Computed values

formula  symmetry  system  functional  remark  result
GaSe2  P-1  -  r²SCAN+rVV10  -  energy cost of exfoliation per unit area (ΔE_exf) 17.3 meV/Å²; energy of exfoliation 87 meV per atom; ionization potential (IP) of the isolated layer 4.92 eV; monolayer electron affinity 3.82 eV; layer thickness between outermost atomic planes 2.98 angstrom
beta-Ga2O3  C2/m  C on O's site next to Cl on O's site  HSE06  shallow levels aren't counted  most negative thermodynamically stable charge state -1 e